First-principles data

LAK predicts that Cr3Si-type Nb₃Pt has a near-Fermi-level density of states (DOS, window half-width ≈ 0.4 eV) of 1.041 states/eV per atom.

HSE12s predicts that an As-on-P substitution in TiNi₄P₂ (P4₂/mnm) (sublattice concentration 1/8) has a near-Fermi-level density of states (DOS, window half-width ≈ 0.4 eV) of 0.527 states/eV per atom.

HISS predicts that a Sn-on-In substitution in Bi2Te3-type In₂Te₃ (sublattice concentration 1/14) has a near-Fermi-level density of states (DOS, window half-width ≈ 0.4 eV) of 0.205 states/eV per atom.

HSE03 predicts that the neutral Al vacancy in CaScPt₂Al (I4̄m2) (simulation box of 45 atoms) has a near-Fermi-level density of states (DOS, window half-width ≈ 0.4 eV) of 0.461 states/eV per atom.

HSE06 gives a Sb-on-Ta substitution (site 1 of 2) in Ta₃PbS₆ (P6₃/mcm) (sublattice concentration 1/12) a near-Fermi-level density of states (DOS, window half-width ≈ 0.4 eV) of 0.239 states/eV per atom.

OFR2 predicts that ZrVB4 (P6/mmm) has a near-Fermi-level density of states (DOS, window half-width ≈ 0.4 eV) of 0.340 states/eV per atom.

HSE06 predicts that the neutral Al vacancy (next to 6 Al, 2 Pd and 6 Ru) in Ru₃PdAl₄ (Pmmm) (simulation box of 32 atoms) has a near-Fermi-level density of states (DOS, window half-width ≈ 0.4 eV) of 0.405 states/eV per atom.

vdW-DF-cx gives the neutral H interstitial in ZnSn₂ (Fm3̄m) (simulation box of 24 atoms) (remark: doubtful) a near-Fermi-level density of states (DOS, window half-width ≈ 0.4 eV) of 0.374 states/eV per atom.

HSE06 predicts that a neutral Se interstitial in In3Se2 (Fdd2) (30-atom cell) has a near-Fermi-level density of states (DOS, window half-width ≈ 0.4 eV) of 0.210 states/eV per atom.

r2SCAN+SOC gives neutral antisite Ga on the Hf sublattice (14-fold site) in Hf₆CuGa₂ (P6̄2m) (simulation box of 27 atoms) a near-Fermi-level density of states (DOS, window half-width ≈ 0.4 eV) of 0.760 states/eV per atom.

LDA gives neutral antisite S on the vanadium sublattice (14-fold site) in V₂S (P4/nmm) (simulation box of 24 atoms) a near-Fermi-level density of states (DOS, window half-width ≈ 0.4 eV) of 0.762 states/eV per atom.

HSE06 gives a Si-on-Al substitution (10-fold site) in NiAl₂ (I4/mmm) (sublattice concentration 1/20) a near-Fermi-level density of states (DOS, window half-width ≈ 0.4 eV) of 0.292 states/eV per atom.